{"compound": "GaAs", "system": "antisite gallium on the arsenic sublattice next to antisite gallium on the arsenic sublattice, charge -2, atom: Ga with 4 Ga at 2.37 to 2.50 Å, part of the defect", "method": "r2SCAN ΔSCF", "remark": "such values missed their lab check, which had only other elements; one k-point can split like atoms by about 0.3 eV", "initial-state component of the gallium 2p XPS chemical shift, referenced to the defect-free host [eV]": -1.25}
{"compound": "pseudomorphic Al0.25Ga0.75N on GaN(0001)", "system": "Ga atom (bonded to 3 N at 1.96 to 2.00 Å; 1.9 Å from the defect's centre; 3.5 Å into the Al0.25Ga0.75N from the interface at the N face (000-1) of GaN) at an N vacancy (charge 0; spin moment 1 μB; 4.1 Å into the Al0.25Ga0.75N from the interface at the N face (000-1) of GaN) in a stack", "method": "PBEsol ΔSCF on HSE06 geometries", "remark": "atoms' shifts narrowly missed their lab check; one small model of the interface; the alloy is an ordered stand-in; includes this model's interface dipole", "Ga 2p binding energy shift due to initial-state effects, relative to the line averaged over the GaN interior before the defect is introduced [eV]": 0.34, "final-state contribution to the Ga 2p binding-energy shift relative to the mean line inside defect-free GaN [eV]": -0.56}